DFT results

crystal	symmetry	system	functional	remark	result
monoclinic Al$_2$Ga$_4$InYN$_8$	No. 8	-	GGA-PBE	-	density 5.310 g/cm³; mean distance to the nearest neighbour 1.968 Å; lattice constant a 13.14 Å; lattice constant b 6.640 Å; lattice constant c 4.649 Å; β of the conventional cell 90.12 °
Al2Cu	-	(001) film, about 13 Å thick ({111} on the underlying cubic axes), with Rh for the outermost Cu	r²SCAN	-	density of states within about 0.2 eV of the Fermi level 0.377 states/eV per atom
orthorhombic TiSiO$_4$ (titanium orthosilicate)	No. 31	(100) slab, 8.5 Å thick	r²SCAN	-	electron affinity 4.0 eV
monoclinic BiSb$_3$Se$_3$Te$_3$	No. 8	2D form, 1L	HSE06@PBE	-	computed smallest direct gap 1.375 eV
GaAlNAs	P3m1	neutral Al interstitial, 36-atom cell	optB88-vdW	-	density of states within about 0.4 eV of the Fermi level 0.148 states/eV per atom
PtGeO3	Cc	-	MACE-MPA-0 (machine-learned potential)	without LO-TO splitting	top optical phonon 614 cm-1
trigonal GST-147	-	neutral antisite germanium on the antimony sublattice (Ge$_{\mathrm{Sb}}$) (site 1 of 2), 36-atom simulation cell, with respect to the elemental phases	SevenNet-0 (machine-learned potential)	doubtful: it includes the strain energy of another functional's geometry	defect formation energy 0.0 eV
CoNiGeSi	Pmm2	(110) surface, 8.9 Å film	GGA-PBE	-	density of states within about 0.2 eV of the Fermi level 0.653 states/eV per atom
Ga4PN3	P-43m	-	PET-OMAD-S (machine-learned potential)	-	volume 13 Å³/atom
CsCl-type GaIr(110)	-	8.7 Å thick	GGA-PBE	-	surface energy 1.2 J/m2
trigonal Ga$_3$AsSb$_2$	No. 156	neutral native gallium interstitial (Ga$_{\mathrm{i}}$), 24-atom simulation cell, with respect to the elemental phases	PET-OMat-S (machine-learned potential)	-	defect formation energy 1.4 eV
orthorhombic SnPb(100)	No. 51	4.7 Å thick	GGA-PBEsol	-	mean distance to the nearest neighbour 3.197 Å; distance between the film's outermost nuclei 3.163 Å; shortest distance between two atoms 3.163 Å